DFT results

Task: estimate the rev-vdW-DF2 result for an adlayer of AlF on Rh(100) (1.16 nm² cell).
Answer: eΦ at an adsorbate coverage of 8.6 per nm² 5.75 eV, Bader net charge per adsorbed species (mean) at 8.6/nm² 1.21 e, eΦ at an adsorbate coverage of 10.3 per nm² 5.27 eV, Bader net charge per adsorbed species (mean) at 10.3/nm² 1.21 e, eΦ at an adsorbate coverage of 11.2 per nm² 5.54 eV and Bader net charge per adsorbed species (mean) at 11.2/nm² 1.23 e

Task: estimate the RPBE//r2SCAN+rVV10 result for the Ir(100) surface carrying 6.8 adsorbed nitrogen atoms per nm², with no termination before adsorption (1.18 nm² surface cell) (remark: r2SCAN+rVV10 missed its lab check on level shifts).
Answer: surface work function 5.38 eV and change in work function from the unmodified surface -0.02 eV